DFT results

Crystal	Symmetry	Method	Formation energy [eV per atom]	observed
monoclinic sodium trititanate	P2_1/m	optB86b-vdW	-2.9	formation enthalpy = -3489.5 kJ/mol (298 K)